First-principles data

PBE predicts that trigonal CoPtCu (P3m1, #156) (on the lattice of CoAgCu) has a mean nearest-neighbour distance of 2.627 Å and an average distance from the Pt site to its 12 nearest neighbors of 2.708 Å.
rVV10 predicts that hexagonal WMoSe₂Te₂ (P-6m2, #187) (+2.25% uniaxial strain along [1-100], other dimensions held) has a mean nearest-neighbour distance of 2.674 Å, a minimum distance from W to its nearest neighbors of 2.603 Å and a d_max from W to its first coordination shell of 2.621 Å.
PBEsol predicts that trigonal MgZn₃S₃Te (P3m1, #156) (+3% uniaxial strain along [11-20], other dimensions held) has a mean nearest-neighbour distance of 2.390 Å, a minimum distance from Zn to its nearest neighbors of 2.319 Å and a d_max from Zn to its first coordination shell of 2.641 Å.
PBE predicts that a sheet of Sc2Se2Te (+0.75% biaxial strain in its plane) has a mean nearest-neighbour distance of 2.760 Å, a thickness between the outermost atoms of 6.430 Å, a minimum distance from Sc to its nearest neighbors of 2.635 Å and a d_max from Sc to its first coordination shell of 2.899 Å.
r2SCAN gives antiperovskite Ca₃SnO (Pm-3m, #221) (+2.25% shear strain between [001] and [110]) a mean nearest-neighbour distance of 2.608 Å, a minimum distance from Ca to its nearest neighbors of 2.414 Å and a d_max from Ca to its first coordination shell of 2.414 Å.
PBEsol predicts that a 2D form of CdFePBr (remark: not the ground state) has a mean nearest-neighbour distance of 2.449 Å, a thickness between the outermost atoms of 3.349 Å, a unit-cell edge length a of 3.514 Å, a b-axis lattice constant of 4.410 Å and an average distance from the Cd site to its 8 nearest neighbors of 2.736 Å.
LDA gives rhombohedral LiAlPCl (R3m, #160) (on the lattice of LiAlPBr) a mean nearest-neighbour distance of 2.327 Å and an average distance from the Cl site to its 4 nearest neighbors of 2.625 Å.
LDA predicts that RbLi2CaSe4 (I4mm) (on the lattice of RbLi2BaSe4) has a mean nearest-neighbour distance of 2.793 Å and an average distance from the Ca site to its 12 nearest neighbors of 3.248 Å.